crystal & space group & case & functional & remark & result \\
\hline
Ni3GeSe4 & I-42m & neutral Ni vacancy (site 2 of 2), 32-atom cell & DFT (LDA) & - & density of states within about 0.4 eV of the Fermi level 0.815 states/eV per atom \\
In₃PAs₂ & Imm2 & - & DFT-PBEsol & - & shear modulus (Hill average) 28.04 GPa; Young's modulus (Hill average) 72.58 GPa; Poisson's ratio (Hill average) 0.294; Vickers hardness (empirical estimate) 4.233 GPa; longitudinal speed of sound in a polycrystal 4.248 km/s; transverse speed of sound in a polycrystal 2.293 km/s \\
Ga₃BAs₄ & P1 & Si(B), substitution level 1/4 & DFT (LDA) & doubtful: it includes the strain energy of another functional's geometry & substitution energy -0.33 eV \\
PtNi3O6 & R3 & Au substituting for Ni (site 3 of 3), 1 in 12 & r2SCAN+rVV10 & - & theoretical gap between filled and empty levels 0.027 eV \\